First-principles data

## N2O adsorbed on a free monolayer of MoS2, coverage 0.72 per nm², intact
r²SCAN+rVV10 results
minimum nonbonded O(ads)···S(surf) distance: 3.39 angstrom
largest Δd(N-O) on adsorption: 0.001 angstrom
largest change in nitrogen-nitrogen bond length on adsorption: 0.000 angstrom